DFT-r2SCAN predicts that an N dangling bond (backed by two Si) near the interface of Si4O5N2 on Si(001) (3.7 Å into the amorphous Si4O5N2 from interface 2, total charge +1, reaction: N-H → bare N + H on a nearby anion) (remark: one path at one site in one model; the products have a lower arrangement; a carrier stays in the bands, so the reacting atoms have another charge; only H's modes are counted; not checked against measurements) has a zero-point correction to the forward barrier (with hydrogen) of -0.093 eV, a zero-point correction to the forward barrier (with deuterium) of -0.065 eV, a zero-point correction to the reverse barrier (with hydrogen) of -0.091 eV, a zero-point correction to the reverse barrier (with deuterium) of -0.064 eV, a zero-point correction to the reaction energy (with hydrogen) of -0.002 eV and a zero-point correction to the reaction energy (with deuterium) of -0.001 eV.